formula; space group; case; functional; remark; isotropic component of the tin-119 hyperfine tensor [MHz]; axial component b of the tin-119 hyperfine tensor (A∥ = A_iso + 2b) [MHz]
rutile SnO2; P42/mnm, tetragonal; nitrogen on the oxygen site, charge +1, spin 1, about Cs symmetry, nucleus: Sn with 5 O at 2.00 to 2.07 Å and 1 N at 2.16 Å, 2.16 Å from the atom with the most spin; HSE06 hybrid DFT; "this charge is never the stable one; the isotropic part lacks core polarization"; 198; 1.78